We ran HSE06 (partly with r2SCAN force constants) + T-matrix and Boltzmann transport on a Si(i) center in zinc blende aluminum phosphide (No. 216) (charge state +2, free-carrier scattering neglected) (remark: the same calculation in r2SCAN missed its lab check on dopants that give free carriers; the defect's scattering is probably a little low; rough, as an atom is too loosely held to be harmonic) and found that its lattice thermal conductivity at 300 K (1e17 defects/cm³) is 104 W/(m K), its lattice thermal conductivity at 300 K (1e18 defects/cm³) is 101 W/(m K), its lattice thermal conductivity at 300 K (1e19 defects/cm³) is 83.1 W/(m K), its lattice thermal conductivity at 300 K (1e20 defects/cm³) is 38.8 W/(m K) and its lattice thermal conductivity at 300 K (1e21 defects/cm³) is 11.0 W/(m K). When planar-constrained hexagonal h-AlN with 25% of the cations replaced by La (fully relaxed Al36La12N48 supercell, one special quasi-random structure) is calculated with r2SCAN+rVV10 (remark: not checked against measurements), the energy relative to the wurtzite phase is 319.5 meV per formula unit.